First-principles data

## Ga2Al2BN5 (R3m, #160)
r²SCAN results
formation energy from the elements: -0.94 eV/atom

## BaCu2Se2 (I4/mmm, #139)
PET-OMAD-S (machine-learned potential) results
formation energy from the elements: -0.88 eV/atom

## BaAu3Ge (I4mm)
HSE results
remark: doubtful: it includes the strain energy of another functional's geometry
formation energy from the elements: -0.50 eV/atom

## YScGa2 (Amm2)
r2SCAN+SOC results
formation energy from the elements: -0.72 eV/atom

## BaGe2Si2 (P-3m1)
PET-OMat-S (machine-learned potential) results
formation energy from the elements: -0.13 eV/atom

## Y4MoAl3 (I4/mmm)
DFT-LDA results
remark: doubtful: it includes the strain energy of another functional's geometry
formation energy from the elements: -0.23 eV/atom

## Rb3KI8 (Cm, #8)
rev-vdW-DF2 results
remark: doubtful: it includes the strain energy of another functional's geometry
formation energy from the elements: -1.30 eV/atom

## Rb2TaCl3F (Immm, #71)
HSE results
formation energy from the elements: -1.49 eV/atom

## Ba3CaAg4Sn4 (C2, #5)
MS2 results
remark: doubtful: it includes the strain energy of another functional's geometry
formation energy from the elements: -0.54 eV/atom

## ZrVMo (Imma, #74)
r²SCAN results
formation energy from the elements: -0.11 eV/atom

## Tl3TeCl (C2/m)
rVV10 results
formation energy from the elements: -0.55 eV/atom

## SrAgI6 (P-1)
PET-OMAD-S (machine-learned potential) results
formation energy from the elements: -0.82 eV/atom

## WCrB2 (Amm2)
RPA@r2SCAN results
formation energy from the elements: -0.42 eV/atom

## Cd6HgSe3Te4 (R3m)
DFT-LDA results
remark: doubtful: it includes the strain energy of another functional's geometry
formation energy from the elements: -0.37 eV/atom

## Y4AsSbBi2 (P2/m, #10)
rev-vdW-DF2 results
remark: doubtful: it includes the strain energy of another functional's geometry
formation energy from the elements: -1.15 eV/atom

## WZr4TiN6 (P4mm)
r²SCAN results
formation energy from the elements: -1.56 eV/atom

## Sc3RhGa2 (P4/mmm, #123)
HSE results
remark: doubtful: it includes the strain energy of another functional's geometry
formation energy from the elements: -0.85 eV/atom

## Ti3WCN (Imm2, #44)
HSE results
remark: doubtful: it includes the strain energy of another functional's geometry
formation energy from the elements: -0.85 eV/atom

## Hg3Al3Sb3SO2 (Cm, #8)
SevenNet-l3i5 (machine-learned potential) results
formation energy from the elements: -0.44 eV/atom

## MgSc2O4 (Fd-3m, #227)
DFT-LDA results
remark: doubtful: it includes the strain energy of another functional's geometry
formation energy from the elements: -3.63 eV/atom

## PtAg5 (P-6m2, #187)
LDA+SOC results
remark: doubtful: it includes the strain energy of another functional's geometry
formation energy from the elements: 0.03 eV/atom

## MgCrO4 (Cmcm, #63)
r²SCAN results
formation energy from the elements: -2.23 eV/atom
measured: MgCrO4 (phase not stated): formation enthalpy -318.3 kcal/mol, or -2.3 eV/atom

## Hf4AuC2As (P-6m2, #187)
SCAN results
formation energy from the elements: -0.97 eV/atom

## In3Al2PSb4 (R3m, #160)
HSE results
formation energy from the elements: -0.26 eV/atom